First-principles data

Compound & Space group & Case & Functional & Remark & Result \\
\hline
Sb-for-S substitution in a freestanding monolayer of GaS & - & - & dielectric-dependent range-separated hybrid r2SCAN & - & lowest-energy charge state for a mid-gap Fermi level -1 e; highest stable charge state 1 e; most negative thermodynamically stable charge -1 e \\
bimolecular gas-phase exchange SiHBr$_{3}$ + BH$_{3}$ → SiH$_{2}$Br$_{2}$ + BH$_{2}$Br & - & - & ωB97M-V//ωB97X-D3(BJ) & not checked against measurements & activation enthalpy at 298 K relative to the separated reactants on the singlet surface 47.4 kJ mol⁻¹ \\
wurtzite ZnO(10-10) bearing 11.9 F per nm² after fluorination & - & F atom (bonded to 2 Zn of the surface) of reacted MoF6 (split into F5MoO (with O from the slab, on Zn) and F (on Zn)), coverage 0.75 per nm² & PBEsol ΔSCF on r2SCAN+rVV10 geometries & not checked against measurements; the surface is metastable, as it has a lower form; other products may be lower & ΔBE(F 1s) vs. F bonded to Mo in MoF$_{6}$(g) -1.43 eV \\
Ga vacancy (V_Ga) near the heterojunction of pseudomorphic Al$_{0.25}$Ga$_{0.75}$N with GaN(0001) & - & 6.2 Å into the GaN from interface 1, the Ga face, (0001), of GaN against Al0.25Ga0.75N, at a site bonded to 4 N, Fermi level at the VBM of GaN, against α-Ga & HISS & one site in one model; a hybrid's energy for a metal is a doubtful reference; not checked against measurements & defect formation energy in charge state 0 8.05 eV; defect formation energy in charge state -1 9.79 eV; defect formation energy in charge state -2 12.06 eV; defect formation energy in charge state -3 14.76 eV \\
hexagonal 4H-SiC(0001) with one OH per top-layer Si & - & ordered monolayer of the aminosilane C10H12F5NSi (O-H* + R-SiMe2(NMe2) → O-SiMe2R* + HNMe2, R = pentafluorophenyl), 2.44 molecules per nm², 1 per cell & rev-vdW-DF2 & this kind of calculation missed its lab check; on the hexagonally stacked one of this polytype's two terraces & monolayer height, measured from the uncoated surface's highest atom to the molecules' highest atom with H omitted 6.1 Å \\
SiH$_{2}$I$_{2}$* → SiH$_{2}$I* + I* step on Ni-terminated δ-Ni$_{2}$Si (100) (indexed with b < a < c) bearing a precoverage of 22.9 Ni per square nanometre & - & 1.05 nm² cell & RPBE//rev-vdW-DF2 & an adsorbed state may be short-lived; the saddle is mainly another motion than the bond's breaking; further bonds break past the saddle & E$_{a}$,rev (from separately adsorbed products) 2.44 eV \\
In-Ga-Zn oxide (amorphous, 1:1:2 metal atomic ratio) & - & Ga atom (with a share of the trapped electrons; neighbours O at 1.91, 1.94 and 1.94 Å; nearest metal Ga at 2.44 Å; 1.54 Å from the defect) at an O vacancy holding one H (charge -1; as H on metal; the missing O was bonded to 2 Ga and 1 Zn; nearest metals Ga at 1.5 Å, Ga at 1.7 Å, Zn at 2.1 Å, Zn at 3.2 Å and Zn at 3.4 Å) & LAK ΔSCF on r2SCAN geometries & not checked against measurements; a learned potential made the glass; metals trap two of the electrons, and in HSE06 such forms are almost never as stable as charge +1; without the cell's charged background, about 0.2 eV higher per unit of positive charge & core-electron binding energy shift ΔCEBE of Ga 2p from the Ga mean in the defect-free film -0.50 eV \\
β-Ga$_{2}$O$_{3}$ & C2/m, #12 & aluminum–calcium complex (Al$_{Ga}$–Ca$_{Ga}$), charge -1, on the Ga site with 6 O at 1.94 to 2.07 Å & r²SCAN & - & O Bader charge (one atom, 3.2 Å from the defect center) -1.39 e; O Bader charge (one atom, 3.3 Å from the defect center) -1.38 e; average Bader charge of 2 O atoms 3.6 Å from the defect center -1.33 e; Ga Bader charge (one atom, 4.1 Å from the defect center) 2.00 e; Ga Bader charge (one atom, 4.5 Å from the defect center) 1.99 e; Ga Bader charge (one atom, 4.6 Å from the defect center) 2.00 e \\
gas-phase dissociative ionization e⁻ + Nb(tBu)Cl4 → Nb(tBu)Cl3 + Cl⁺ + 2 e⁻ & - & - & r2SCAN-D4//ωB97X-D3(BJ) & not checked against measurements & E$_{th}$ (thermochemical, 0 K) 16.15 eV \\
hexagonal 2H-WS$_{2}$ (P63/mmc) with S sites 2.08% occupied by Te (7.7×10²⁰ dopants/cm³) & - & bulk layered crystal, periodic array of neutral dopants, at the undoped r2SCAN+rVV10 lattice, no spin-orbit coupling & LAK on r2SCAN+rVV10 geometries & not checked against measurements & v$_{doped}$/v$_{undoped}$ (conduction band velocity, supercell folding corrected, at the filling level for one electron per dopant) 1.02; spectral weight retained by the unfolded CB at the energy that one electron per dopant would fill it to 97 %; Te-derived fraction of the conduction band (CB) at the nominal Fermi level for one electron per impurity 1.0 %; host CB weight on the substitution site before doping (at E$_{F}$ for one electron per dopant) 0.5 % \\
an O vacancy with 2 N in place of 2 O beside it near the interface of amorphous HfO2 on monolayer WS2 & - & 1.1 Å into the amorphous HfO2 from interface 1 & HISS & one site in one model; the defect moves or rebonds away from this site; a lower structure may be missing; involves a charge at which two N have bonded as N2 or its anion; not checked against measurements & passivation reaction energy (negative if exothermic) exchanging atoms with N2 molecules and O2 molecules (Fermi level at mid-gap of monolayer WS2) 7.70 eV \\
diffusion of Cl through the fcc Rh lattice & - & - & r²SCAN & this method missed its lab check & energy difference between substitutional Cl and the most stable state of Cl there 0.00 eV; energy of the Cl–vacancy complex on Rh sites above the most stable Cl configuration there 0.44 eV; relative energy of the Cl interstitial or interstitialcy, referenced to the most stable Cl state there 2.51 eV \\
SiH$_{3}$CH$_{3}$* → SiH$_{2}$CH$_{3}$* + H* on Si-terminated PtSi(011) (b < a < c) with 17.7 Pt nm⁻² preadsorbed & - & 1.58 nm² cell & RPBE//rev-vdW-DF2 & no saddle was found on the path; the top lies below the separated reactants or products & maximum energy along the proposed reaction path, relative to the gas-phase reactant 0.20 eV; change in energy of the proposed path's highest point on going from the clean to the covered surface, both measured from the gas -0.39 eV \\
GaSb (gallium antimonide) & - & antimony-on-gallium antisite defect (Sb$_{Ga}$), net spin 1 μB at charge +1 and 0 μB at charge 0 & r²SCAN & one charge would lose its carrier to a band; such values missed their lab check & relaxation energy in charge state +1, from the equilibrium geometry of charge state 0 0.04 eV; Huang-Rhys parameter for charge state +1, from the relaxed geometry of charge state 0 3.9; effective mode energy in charge state +1, one-dimensional +1/0 configuration coordinate 10 meV; relaxation energy in charge state 0, from the equilibrium geometry of charge state +1 0.04 eV; Huang-Rhys parameter for charge state 0, from the relaxed geometry of charge state +1 3.5; effective mode energy in charge state 0, one-dimensional +1/0 configuration coordinate 10 meV \\
the reaction 134/5 CuAl(s) + [Cu(iPr-amd)]2(g) → 16/5 Cu9Al4(s) + 5/2 Al4C3(s) + 4 AlN(s) + 17/2 CH4(g) & - & iPr-amd: N,N'-diisopropylacetamidinate & RPBE//rev-vdW-DF2 & this method missed its lab check, putting depositions too far uphill & reaction energy (electronic) -13.80 eV; ΔG$_{rxn}$ (200 °C, each gas at 1 bar) -19.03 eV; ΔG$_{rxn}$ (300 °C, each gas at 1 bar) -19.90 eV; ΔG$_{rxn}$ (400 °C, each gas at 1 bar) -20.79 eV \\
amorphous In-Ga mixed oxide with a molar In-to-Ga ratio of 1:5 & - & Ga atom (bonded to 5 O; 3.14 Å from the defect) at interstitial H (charge -1; as a hydroxyl; nearest metals Ga at 2.4 Å, Ga at 2.6 Å, Ga at 2.7 Å, Ga at 2.7 Å and Ga at 2.8 Å) & HSE06 on r2SCAN geometries & such values missed their lab check; a learned potential made the glass; metals trap two of the electrons, and in HSE06 such forms are almost never as stable as charge +1 & C_Q (e²qQ/h) of ⁷¹Ga -11.1 MHz \\
ZnF2(110) with one added ZnF2 unit & - & ligand transfer F* + SiHCl(CH3)2 → Cl* + SiHF(CH3)2, which hands Cl to the added Zn atom (originally bonded to 5 F), 1.65 nm² cell & r2SCAN+rVV10 & - & q$_{TS}$(F) of the reacting atom (Bader) -0.85 e; q$_{TS}$(Si) of the reacting atom (Bader) 2.91 e; q$_{TS}$(Cl) of the reacting atom (Bader) -0.63 e \\
IrSi (iridium silicide) & Pnma, #62 & Cl at a vacancy trap on the Ir sublattice & PBEsol on rescaled r2SCAN geometries & not checked against measurements; the small cell strains the interstitial, raising its energy & common logarithm of the vacancy content per matrix atom that puts half of the Cl in Cl–vacancy complexes at 100 °C -44.9; common logarithm of the vacancy content per matrix atom that puts half of the Cl in Cl–vacancy complexes at 400 °C -24.9; common logarithm of the vacancy content per matrix atom that puts half of the Cl in Cl–vacancy complexes at 800 °C -15.6 \\
In-Ga-Zn oxide (amorphous, 1:4:1 metal atomic ratio) & - & O atom (bonded to 1 In, 2 Ga and 1 Zn; 3.94 Å from the defect) at an O vacancy holding one H (charge -1; as H on metal; the missing O was bonded to 1 In, 2 Ga and 1 Zn; nearest metals Zn at 2.1 Å, In at 2.2 Å, Ga at 2.2 Å, Ga at 2.8 Å and Zn at 3.1 Å) & r²SCAN & such values missed their lab check; a learned potential made the glass; it may ionize in a larger cell; metals trap two of the electrons, and in HSE06 such forms are almost never as stable as charge +1; the sign means little, as η is near 1 & ¹⁷O quadrupolar coupling constant C_Q 1.43 MHz; EFG asymmetry parameter η 0.97 \\
Mo3Si & Pm-3n & Cr3Si-type structure, in shear on (011) along [100], other stresses relaxed & r²SCAN & - & bond distance r_Mo–Si (bond with the largest elongation, shear strain 17.5%) 2.899 Å; bond distance r_Mo–Si (bond with the largest elongation, shear strain 21%) 2.939 Å; bond distance r_Mo–Si (bond with the largest elongation, shear strain 24.5%) 2.978 Å \\
HfO$_{2}$ (hafnium oxide) & Pca2$_{1}$, #29 & zirconium–oxygen complex (Zr$_{Hf}$–O$_{i}$), charge +1, spin 1/2, about C1 symmetry, nucleus: Zr with 8 O at 2.05 to 2.30 Å, part of the defect, 2.2 Å from the atom with the most spin & HSE06 & this charge is never the stable one; the electron may be partly the host's own; the isotropic part lacks core polarization & ⁹¹Zr anisotropic hyperfine coupling constant b (A∥ = a + 2b) 0.36 MHz \\
amorphous In-Zn oxide (In:Zn = 5:1) & - & O atom (bonded to 3 In and 1 Zn; 2.93 Å from the defect) at an O vacancy holding two H (charge +2; as one H on metal and a hydroxyl; the missing O was bonded to 2 In and 1 Zn; nearest metals Zn at 1.8 Å, In at 2.2 Å, In at 2.5 Å, In at 3.4 Å and In at 3.4 Å) & LAK on r2SCAN geometries & such values missed their lab check; a learned potential made the glass & ¹⁷O quadrupolar coupling constant C_Q -1.54 MHz \\
MgO(100) after 5.7 per nm² O-to-2 Cl replacements on the bare surface & - & recoil ejection of Mg from the surface, kick along the outward normal to the Mg atom, which has 6 Mg-Cl bonds to the surface and lies 1.42 Å below the highest atom, 1.41 nm² cell at 0 K, one trajectory after a recoil of 11.52 eV & r2SCAN molecular dynamics & - & potential energy change at 44.86 fs 6.88 eV; potential energy change at 55.12 fs 7.70 eV; potential energy change at 64.77 fs 8.24 eV; potential energy change at 77.98 fs 8.75 eV; potential energy change at 93.4 fs 9.18 eV; potential energy change at 107.96 fs 9.40 eV \\
(-111) surface of β-ZrF$_{4}$ & - & top Zr atom (originally bonded to 6 F) carrying 2 Me2amd (the surface has 2 F fewer; Me2amd = N,N'-dimethylacetamidinate), 1.80 nm² cell & r2SCAN+rVV10 & - & atoms-in-molecules (AIM) Bader charge of Zr 2.67 e; Σq_Bader over the ligands -0.96 e; outward atomic displacement of Zr 0.48 Å; shortest surface bond of the Zr atom 2.18 Å; remaining surface coordination of the Zr atom, ligands excluded 4 \\
HfSiO4 & I41/amd & Si on Hf's site next to Ti on Hf's site, charge -1, spin 1/2, about Cs symmetry, nucleus: O with 1 Si at 1.63 Å, 1 Ti at 2.11 Å and 1 Hf at 2.23 Å, 2.11 Å from the atom with the most spin, mean of 2 alike & PBEsol on HSE06 geometries & - & a$_{iso}$(¹⁷O) 4.51 MHz; ¹⁷O dipolar hyperfine coupling T (A∥ = a$_{iso}$ + 2T) -0.47 MHz; ¹⁷O C$_{Q}$ -2.94 MHz; net spin within the atom's Voronoi cell 0.000 electrons \\
α-quartz SiO$_{2}$(0001) with 9.7 Q2 silanols (OH groups) per nm² & - & etch step (*O)2Si(OH)2 + HF(g) + MeOH(g) → (*O)2SiF(OH) + CH3OH(g) + H2O(g) (HF replacing OH, with MeOH as the proton's relay), 1.44 nm² cell & RPBE//r2SCAN+rVV10 & not checked against measurements & ΔE$_{co}$-ads of the two molecules prior to reaction (negative means binding) -0.49 eV; E$_{rxn}$, isolated reactants to isolated products -0.15 eV; most favorable ΔE$_{r}$ among the sites examined, with reactants and products both at infinite separation -0.20 eV; reaction energy to the adsorbed products, referenced to the separated reactants, excluding desorption -0.53 eV; energy required to desorb both product molecules into the gas phase 0.37 eV \\
C & Fd-3m, #227 & substitutional vanadium dopant, charge 0, spin 1/2, about D2d symmetry, nucleus: C with 4 C at 1.53 to 1.55 Å, 4.37 Å from the atom with the most spin, mean of 8 alike & r2SCAN on HSE06 geometries & in a test radical the isotropic part was over 25% off the all-electron value & carbon-13 contact hyperfine coupling 1.05 MHz; anisotropic ¹³C HFC A$_{aniso}$ (A∥ = A$_{iso}$ + 2A_aniso) 0.23 MHz \\
uncovered TiN(100) surface & - & reaction SiHCl3 → SiHCl2* + Cl* (dissociative adsorption), 1.16 nm² cell & r2SCAN+rVV10 & not checked against measurements & precursor-state adsorption energy before reaction (negative = bound) -1.97 eV; reaction energy ΔE, separated reactants → product -1.83 eV; reaction energy at the most stable site found, from separated reactants to product -2.50 eV \\
Hf(NH$_{3}$)Br adsorbed on HfN(100) exposing both Hf and N atoms & - & - & rev-vdW-DF2 & - & minimum adsorbate–surface Hf–N distance 2.11 Å; shortest bond from adsorbate Hf to surface Hf 3.08 Å; minimum adsorbate–surface Br–Hf distance 2.86 Å; Hf–Br bond distance in the adsorbate 2.66 Å; Hf–N bond distance in the adsorbate 2.37 Å; N–H bond distance in the adsorbate 1.03 Å \\
fluorinated rutile TiO$_{2}$(110) (reconstructed, terminal and bridging F) with 2.6 O per nm² each replaced by 2 F & - & 1.15 nm² cell & r2SCAN+rVV10 & a rebuilt layer, which a real surface needn't reach; sensitive to the slab's thickness & HOMO level of the slab's upper half relative to vacuum -9.23 eV; CBM of the slab's upper half vs. vacuum -5.95 eV \\
P42/nmc tetragonal Hf$_{0.5}$Zr$_{0.5}$O$_{2}$, Ba on 3.12% of cation sites, compensating O vacancies on 1.56% of O sites & - & clamped to the polar phase's (111) plane at -1% biaxial strain, in its own lowest orientation, one quasi-random Zr16Hf15BaO63 cell & HSE06 on r2SCAN+rVV10 geometries & the same calculation in r2SCAN+rVV10 missed its lab check; the tetragonal cell is distorted, and is tetragonal only on average & film energy relative to the polar orthorhombic phase (Pca2_1) film 29.7 meV per formula unit \\
amorphous In-Ga mixed oxide with a molar In-to-Ga ratio of 3:1 & - & In atom (neighbours O at 2.05, 2.08, 2.12, 2.17 and 2.18 Å; nearest metal In at 3.25 Å; 2.64 Å from the defect) at an O vacancy (charge +2; the missing O was bonded to 4 In; nearest metals In at 2.5 Å, In at 2.6 Å, In at 2.7 Å, In at 2.8 Å and Ga at 2.9 Å) & LAK ΔSCF on r2SCAN geometries & not checked against measurements; a learned potential made the glass; without the cell's charged background, about 0.2 eV higher per unit of positive charge & core-electron binding energy shift ΔCEBE of In 3d from the In mean in the defect-free film 0.16 eV \\